DFT results

Compound & Space group & Theory & Enthalpy of mixing ΔH_mix from the Fmm2 end members MnCo3B2 and FeCo3B2 [meV atom⁻¹] & Isotropic Poisson ratio (VRH) & Longitudinal wave velocity of the polycrystalline aggregate [km/s] & vt (polycrystal) [km/s] & θD from the mean sound velocity [K] \\
\hline
MnFeCo6B4 & Amm2, #38 & GGA-PBEsol & 1.330 & 0.303 & 7.192 & 3.826 & 623.0 \\